Calculated properties

## AlNb₁₄Ti (P4/mmm)
DFT-r2SCAN results
width of the hyperbolic region: 0.00 eV
mean interband ε″ (800–2500 nm): 55

## Sn₃Au₄Ag₂ (C2/m)
DFT-r2SCAN results
width of the hyperbolic region: 0.00 eV
mean interband ε″ (800–2500 nm): 45

## In₈AgMg₅ (I4̄)
DFT-r2SCAN results
width of the hyperbolic region: 0.00 eV
mean interband ε″ (800–2500 nm): 96

## Sn₂InAgBa (I4mm)
DFT-r2SCAN results
width of the hyperbolic region: 0.00 eV
mean interband ε″ (800–2500 nm): 24

## Sn₂InCa₃ (P4/mmm)
DFT-r2SCAN results
width of the hyperbolic region: 0.00 eV
mean interband ε″ (800–2500 nm): 37

## Rh₉Y₂Sr (R3̄m)
DFT-r2SCAN results
width of the hyperbolic region: 0.00 eV
mean interband ε″ (800–2500 nm): 58

## Ga₄Pt₃NiLa₂ (P4̄m2)
DFT-r2SCAN results
width of the hyperbolic region: 0.00 eV
mean interband ε″ (800–2500 nm): 38

## Pd₂Rh₇La₃ (R3̄m)
DFT-r2SCAN results
width of the hyperbolic region: 0.00 eV
mean interband ε″ (800–2500 nm): 54

## Al₃RhSc₂ (P6₃/mmc)
DFT-r2SCAN results
width of the hyperbolic region: 0.00 eV
mean interband ε″ (800–2500 nm): 43

## Sn₃GaIn₂ (Cmmm)
DFT-r2SCAN results
width of the hyperbolic region: 0.00 eV
mean interband ε″ (800–2500 nm): 84

## In₄Ba₅ (C2/m)
DFT-r2SCAN results
width of the hyperbolic region: 0.00 eV
mean interband ε″ (800–2500 nm): 23

## Sn₃Ca₂ (Cmce)
DFT-r2SCAN results
width of the hyperbolic region: 1.02 eV
mean interband ε″ (800–2500 nm): 25

## Zn₇Ni₄La₃ (C2/m)
DFT-r2SCAN results
width of the hyperbolic region: 0.00 eV
mean interband ε″ (800–2500 nm): 45

## SnAg₃Y₂ (Fmmm)
DFT-r2SCAN results
width of the hyperbolic region: 0.00 eV
mean interband ε″ (800–2500 nm): 36

## Ir₅MnHf₆ (Immm)
DFT-r2SCAN results
width of the hyperbolic region: 0.00 eV
mean interband ε″ (800–2500 nm): 48

## TiLaPO (P4/nmm)
DFT-r2SCAN results
width of the hyperbolic region: 0.25 eV
mean interband ε″ (800–2500 nm): 6.4